Computed values

According to r2SCAN+rVV10, a 4-atom Mo cluster on α-cristobalite SiO$_2$(101) at 4.9 Cl nm⁻² (most favorable adsorption geometry found, cluster unreacted with the surface) (remark: this method missed its lab check; a much lower form may have been missed; rests on an intact structure that is metastable against reacting with the surface) has an energy gain per atom on clustering of isolated adatoms (positive if clustering is favourable) of 2.14 eV, a dissociation energy for loss of one atom as an isolated adatom of 4.32 eV, an energy per atom relative to the bulk metal of 3.61 eV, an energy released per atom on forming the adsorbed cluster from free gas-phase atoms (positive if exothermic) of 2.38 eV and a fragmentation energy into adsorbed clusters of 2 and 2 atoms of 3.53 eV.

According to r2SCAN+rVV10, a 2-atom Ti cluster on Si(111), with one CH3 on each top Si atom (lowest form found, unreacted with the surface) (remark: this method missed its lab check; an atom lies within the surface; may include a change of the surface itself; rests on an intact structure that is metastable against reacting with the surface; the flat form isn't level) has an energy gain per atom on clustering of isolated adatoms (positive if clustering is favourable) of -0.48 eV and a dissociation energy for loss of one atom as an isolated adatom of -0.95 eV.

At the PBEsol level, W(110)-supported Al5 cluster (most favorable adsorption geometry found, cluster unreacted with the surface) (remark: the same calculation in r2SCAN+rVV10 missed its lab check) shows an energy gain per atom on clustering of isolated adatoms (positive if clustering is favourable) of 0.35 eV, a dissociation energy for loss of one atom as an isolated adatom of 0.40 eV, an energy per atom relative to the bulk metal of -0.78 eV, an energy released per atom on forming the adsorbed cluster from free gas-phase atoms (positive if exothermic) of 4.59 eV and a fragmentation energy into adsorbed clusters of 3 and 2 atoms of 0.59 eV.

At the RPBE level, Co(0001)-supported Bi2 cluster (most favorable adsorption geometry found, cluster unreacted with the surface) (remark: the same calculation in r2SCAN+rVV10 missed its lab check) shows an energy gain per atom on clustering of isolated adatoms (positive if clustering is favourable) of 0.11 eV, a dissociation energy for loss of one atom as an isolated adatom of 0.21 eV and an energy released per atom on forming the adsorbed cluster from free gas-phase atoms (positive if exothermic) of 3.08 eV.

According to r2SCAN+rVV10, a supported Fe_6 cluster on bare TiN(111), Ti-terminated (most favorable adsorption geometry found, cluster unreacted with the surface) (remark: this method missed its lab check; the slab's magnetism may be an artefact; its magnetic state differs between methods) has an energy gain per atom on clustering of isolated adatoms (positive if clustering is favourable) of 0.41 eV, a dissociation energy for loss of one atom as an isolated adatom of 0.55 eV, an energy per atom relative to the bulk metal of 0.53 eV, an energy released per atom on forming the adsorbed cluster from free gas-phase atoms (positive if exothermic) of 4.36 eV, a fragmentation energy into adsorbed clusters of 4 and 2 atoms of 0.85 eV and a fragmentation energy into adsorbed clusters of 3 and 3 atoms of 0.62 eV.

At the RPBE level, a 5-atom copper cluster supported on bare β-Mo$_2$N(001) (most favorable adsorption geometry found, cluster unreacted with the surface) (remark: the same calculation in r2SCAN+rVV10 missed its lab check; a cluster changed between flat and heaped in this method) shows an energy gain per atom on clustering of isolated adatoms (positive if clustering is favourable) of 0.14 eV, a dissociation energy for loss of one atom as an isolated adatom of 0.43 eV, an energy per atom relative to the bulk metal of 0.27 eV and an energy released per atom on forming the adsorbed cluster from free gas-phase atoms (positive if exothermic) of 2.77 eV.

According to RPBE, a 5-atom Ta cluster on Ir(111) (lowest form found, unreacted with the surface) (remark: the same calculation in r2SCAN+rVV10 missed its lab check) has an energy gain per atom on clustering of isolated adatoms (positive if clustering is favourable) of -0.31 eV, an energy per atom relative to the bulk metal of 0.34 eV, an energy released per atom on forming the adsorbed cluster from free gas-phase atoms (positive if exothermic) of 7.14 eV and a fragmentation energy into adsorbed clusters of 3 and 2 atoms of 0.08 eV.

According to PBEsol, a 3-atom Cu cluster on bare α-Al2O3(0001) (lowest form found, unreacted with the surface) (remark: the same calculation in r2SCAN+rVV10 missed its lab check; the flat form isn't level) has an energy gain per atom on clustering of isolated adatoms (positive if clustering is favourable) of 1.18 eV, a dissociation energy for loss of one atom as an isolated adatom of 1.28 eV, an energy per atom relative to the bulk metal of 1.69 eV and an energy released per atom on forming the adsorbed cluster from free gas-phase atoms (positive if exothermic) of 2.38 eV.

According to RPBE, a 2-atom Co cluster on Ag(111) (lowest form found, unreacted with the surface) (remark: the same calculation in r2SCAN+rVV10 missed its lab check) has an energy gain per atom on clustering of isolated adatoms (positive if clustering is favourable) of 0.35 eV, a dissociation energy for loss of one atom as an isolated adatom of 0.69 eV, an energy per atom relative to the bulk metal of 2.13 eV and an energy released per atom on forming the adsorbed cluster from free gas-phase atoms (positive if exothermic) of 2.22 eV.

At the r2SCAN+rVV10 level, Al(111)-supported Pt6 cluster (most favorable adsorption geometry found, cluster unreacted with the surface) (remark: this method missed its lab check; a larger cell may hold a lower, longer shape; rests on an intact structure that is metastable against reacting with the surface) shows an energy gain per atom on clustering of isolated adatoms (positive if clustering is favourable) of 0.13 eV, a dissociation energy for loss of one atom as an isolated adatom of 0.06 eV, an energy per atom relative to the bulk metal of -0.44 eV, an energy released per atom on forming the adsorbed cluster from free gas-phase atoms (positive if exothermic) of 6.55 eV, a fragmentation energy into adsorbed clusters of 4 and 2 atoms of 0.20 eV and a fragmentation energy into adsorbed clusters of 3 and 3 atoms of -0.20 eV.

According to PBEsol, the clean GaN(10-10) surface with an adsorbed Sb_2 cluster (most favorable adsorption geometry found, cluster unreacted with the surface) (remark: the same calculation in r2SCAN+rVV10 missed its lab check) has an energy gain per atom on clustering of isolated adatoms (positive if clustering is favourable) of 0.86 eV, a dissociation energy for loss of one atom as an isolated adatom of 1.73 eV and an energy released per atom on forming the adsorbed cluster from free gas-phase atoms (positive if exothermic) of 3.29 eV.

According to PBEsol, a supported Cu_4 cluster on a single layer of WS$_2$ (most favorable adsorption geometry found, cluster unreacted with the surface) (remark: the same calculation in r2SCAN+rVV10 missed its lab check) has an energy gain per atom on clustering of isolated adatoms (positive if clustering is favourable) of 0.80 eV, a dissociation energy for loss of one atom as an isolated adatom of 1.34 eV, an energy per atom relative to the bulk metal of 1.76 eV, an energy released per atom on forming the adsorbed cluster from free gas-phase atoms (positive if exothermic) of 2.32 eV and a fragmentation energy into adsorbed clusters of 2 and 2 atoms of 1.45 eV.

According to PBEsol, a 5-atom In cluster on a free monolayer of MoS2, with one top S in 16 missing (lowest form found, unreacted with the surface) (remark: the same calculation in r2SCAN+rVV10 missed its lab check; each separated part has a vacancy of its own) has an energy gain per atom on clustering of isolated adatoms (positive if clustering is favourable) of -0.23 eV, a dissociation energy for loss of one atom as an isolated adatom of -0.59 eV and a fragmentation energy into adsorbed clusters of 3 and 2 atoms of -0.49 eV.

At the rev-vdW-DF2 level, a 2-atom Ru cluster on bare bixbyite In2O3(111) (lowest-energy structure found, surface reactions included) (remark: the same calculation in r2SCAN+rVV10 missed its lab check; it reacts with the surface, and a lower structure may well be missing) shows an energy gain per atom on clustering of isolated adatoms (positive if clustering is favourable) of 0.53 eV, an energy per atom relative to the bulk metal of 2.29 eV and an energy released per atom on forming the adsorbed cluster from free gas-phase atoms (positive if exothermic) of 4.87 eV.

According to r2SCAN+rVV10, a cluster of 2 copper atoms on a (0001)-oriented 4H-SiC substrate passivated with one H per uppermost Si atom (most favorable adsorption geometry found, cluster unreacted with the surface) (remark: this method missed its lab check; rests on an intact structure that is metastable against reacting with the surface) has an energy gain per atom on clustering of isolated adatoms (positive if clustering is favourable) of 0.90 eV, a dissociation energy for loss of one atom as an isolated adatom of 1.81 eV, an energy per atom relative to the bulk metal of 2.49 eV and an energy released per atom on forming the adsorbed cluster from free gas-phase atoms (positive if exothermic) of 1.65 eV.

At the PBEsol level, a 4-atom Mg cluster on graphene (lowest form found, unreacted with the surface) (remark: the same calculation in r2SCAN+rVV10 missed its lab check; a larger cell may hold a lower, longer shape) shows an energy gain per atom on clustering of isolated adatoms (positive if clustering is favourable) of 0.43 eV, a dissociation energy for loss of one atom as an isolated adatom of 1.07 eV, an energy per atom relative to the bulk metal of 1.22 eV, an energy released per atom on forming the adsorbed cluster from free gas-phase atoms (positive if exothermic) of 0.49 eV and a fragmentation energy into adsorbed clusters of 2 and 2 atoms of 1.39 eV.

According to r2SCAN+rVV10, a supported Fe_5 cluster on a single layer of WSe$_2$ (most favorable adsorption geometry found, cluster unreacted with the surface) (remark: this method missed its lab check) has an energy gain per atom on clustering of isolated adatoms (positive if clustering is favourable) of 1.30 eV, a dissociation energy for loss of one atom as an isolated adatom of 2.17 eV, an energy per atom relative to the bulk metal of 2.31 eV and an energy released per atom on forming the adsorbed cluster from free gas-phase atoms (positive if exothermic) of 2.57 eV.

At the rev-vdW-DF2 level, a 5-atom Cu cluster on bare monoclinic ZrO2(-111) (lowest form found, unreacted with the surface) (remark: the same calculation in r2SCAN+rVV10 missed its lab check) shows an energy gain per atom on clustering of isolated adatoms (positive if clustering is favourable) of 1.14 eV, a dissociation energy for loss of one atom as an isolated adatom of 1.27 eV, an energy per atom relative to the bulk metal of 1.21 eV, an energy released per atom on forming the adsorbed cluster from free gas-phase atoms (positive if exothermic) of 2.39 eV and a fragmentation energy into adsorbed clusters of 3 and 2 atoms of 1.25 eV.

At the PBEsol level, a 5-atom Cu cluster on single-layer hexagonal BN (most favorable adsorption geometry found, cluster unreacted with the surface) (remark: the same calculation in r2SCAN+rVV10 missed its lab check) shows an energy gain per atom on clustering of isolated adatoms (positive if clustering is favourable) of 1.65 eV, a dissociation energy for loss of one atom as an isolated adatom of 1.98 eV, an energy per atom relative to the bulk metal of 1.95 eV, an energy released per atom on forming the adsorbed cluster from free gas-phase atoms (positive if exothermic) of 2.13 eV and a fragmentation energy into adsorbed clusters of 3 and 2 atoms of 2.03 eV.

According to RPBE, an adsorbed rhodium cluster of 4 atoms on clean distorted cubic TaN(100) (most favorable adsorption geometry found, cluster unreacted with the surface) (remark: the same calculation in r2SCAN+rVV10 missed its lab check; a soft, vacancy-free slab, unlike the real crystal) has an energy gain per atom on clustering of isolated adatoms (positive if clustering is favourable) of 0.41 eV, an energy per atom relative to the bulk metal of 0.73 eV and an energy released per atom on forming the adsorbed cluster from free gas-phase atoms (positive if exothermic) of 4.25 eV.

At the r2SCAN+rVV10 level, the clean ZrN(100) surface with an adsorbed In_2 cluster (most favorable adsorption geometry found, cluster unreacted with the surface) (remark: this method missed its lab check) shows an energy gain per atom on clustering of isolated adatoms (positive if clustering is favourable) of 0.26 eV, a dissociation energy for loss of one atom as an isolated adatom of 0.52 eV and an energy released per atom on forming the adsorbed cluster from free gas-phase atoms (positive if exothermic) of 2.85 eV.

At the r2SCAN+rVV10 level, a 3-atom Au cluster on Rh(111) (lowest form found, unreacted with the surface) (remark: this method missed its lab check; the slab's magnetism may be an artefact) shows an energy gain per atom on clustering of isolated adatoms (positive if clustering is favourable) of 0.18 eV, a dissociation energy for loss of one atom as an isolated adatom of 0.35 eV, an energy per atom relative to the bulk metal of 0.17 eV and an energy released per atom on forming the adsorbed cluster from free gas-phase atoms (positive if exothermic) of 3.64 eV.

At the r2SCAN+rVV10 level, the clean InP(110) surface with an adsorbed Ir_2 cluster (lowest-energy structure found, surface reactions included) (remark: this method missed its lab check; an atom lies within the surface; it reacts with the surface, and a lower structure may well be missing) shows an energy gain per atom on clustering of isolated adatoms (positive if clustering is favourable) of 1.56 eV, an energy per atom relative to the bulk metal of 0.83 eV and an energy released per atom on forming the adsorbed cluster from free gas-phase atoms (positive if exothermic) of 6.75 eV.

At the PBEsol level, Pt(111)-supported W2 cluster (most favorable adsorption geometry found, cluster unreacted with the surface) (remark: the same calculation in r2SCAN+rVV10 missed its lab check) shows an energy gain per atom on clustering of isolated adatoms (positive if clustering is favourable) of -0.05 eV, a dissociation energy for loss of one atom as an isolated adatom of -0.10 eV, an energy per atom relative to the bulk metal of 2.13 eV and an energy released per atom on forming the adsorbed cluster from free gas-phase atoms (positive if exothermic) of 7.01 eV.

At the r2SCAN+rVV10 level, a 2-atom Ni cluster on Ru(0001) (lowest form found, unreacted with the surface) (remark: this method missed its lab check) shows an energy gain per atom on clustering of isolated adatoms (positive if clustering is favourable) of 0.11 eV, a dissociation energy for loss of one atom as an isolated adatom of 0.23 eV, an energy per atom relative to the bulk metal of 0.69 eV and an energy released per atom on forming the adsorbed cluster from free gas-phase atoms (positive if exothermic) of 4.16 eV.

At the r2SCAN+rVV10 level, a 3-atom Ir cluster on chlorinated monoclinic HfO2(-111), with 2.3 terminal Cl and 6.9 bridging Cl per nm² (lowest-energy structure found, surface reactions included) (remark: this method missed its lab check; an atom lies within the surface; it reacts with the surface, and a lower structure may well be missing) shows an energy gain per atom on clustering of isolated adatoms (positive if clustering is favourable) of 1.15 eV, an energy per atom relative to the bulk metal of 2.35 eV and an energy released per atom on forming the adsorbed cluster from free gas-phase atoms (positive if exothermic) of 5.23 eV.

At the rev-vdW-DF2 level, the clean GaAs(110) surface with an adsorbed Ti_2 cluster (lowest-energy structure found, surface reactions included) (remark: the same calculation in r2SCAN+rVV10 missed its lab check; it reacts with the surface, and a lower structure may well be missing) shows an energy gain per atom on clustering of isolated adatoms (positive if clustering is favourable) of 0.70 eV, an energy per atom relative to the bulk metal of 0.65 eV and an energy released per atom on forming the adsorbed cluster from free gas-phase atoms (positive if exothermic) of 4.73 eV.

At the HSE06+D3(BJ)//r2SCAN+rVV10 level, a 6-atom Mo cluster on bare Si0.5Ge0.5(100), with buckled dimers (p(2×2)) (most favorable adsorption geometry found, cluster unreacted with the surface) (remark: the same calculation in r2SCAN+rVV10 missed its lab check; may include a change of the surface itself; an atom lies within the surface; a larger cell may hold a lower, longer shape; rests on an intact structure that is metastable against reacting with the surface; the program warned about an electronic state) shows an energy gain per atom on clustering of isolated adatoms (positive if clustering is favourable) of 0.87 eV and an energy released per atom on forming the adsorbed cluster from free gas-phase atoms (positive if exothermic) of 4.46 eV.

According to PBEsol, a 3-atom Pt cluster on bare wurtzite ZnO(10-10) (lowest form found, unreacted with the surface) (remark: the same calculation in r2SCAN+rVV10 missed its lab check; rests on an intact structure that is metastable against reacting with the surface; the flat form isn't level) has an energy gain per atom on clustering of isolated adatoms (positive if clustering is favourable) of 1.21 eV, a dissociation energy for loss of one atom as an isolated adatom of 2.43 eV and an energy per atom relative to the bulk metal of 2.04 eV.

At the rev-vdW-DF2 level, a supported Ni_6 cluster on a single layer of MoSe$_2$ (most favorable adsorption geometry found, cluster unreacted with the surface) (remark: the same calculation in r2SCAN+rVV10 missed its lab check) shows an energy gain per atom on clustering of isolated adatoms (positive if clustering is favourable) of 0.16 eV and an energy per atom relative to the bulk metal of 1.71 eV.

At the PBEsol level, Mo(110)-supported Ag4 cluster (most favorable adsorption geometry found, cluster unreacted with the surface) (remark: the same calculation in r2SCAN+rVV10 missed its lab check) shows an energy gain per atom on clustering of isolated adatoms (positive if clustering is favourable) of 0.16 eV, a dissociation energy for loss of one atom as an isolated adatom of 0.27 eV, an energy per atom relative to the bulk metal of -0.11 eV, an energy released per atom on forming the adsorbed cluster from free gas-phase atoms (positive if exothermic) of 3.20 eV and a fragmentation energy into adsorbed clusters of 2 and 2 atoms of 0.37 eV.

At the PBEsol level, a 4-atom Sn cluster on the bare (001) surface of tetragonal, β-Mo$_2$N-type W$_2$N (most favorable adsorption geometry found, cluster unreacted with the surface) (remark: the same calculation in r2SCAN+rVV10 missed its lab check; the surface is metastable, as it has a lower form) shows an energy gain per atom on clustering of isolated adatoms (positive if clustering is favourable) of -0.28 eV and a fragmentation energy into adsorbed clusters of 2 and 2 atoms of 0.93 eV.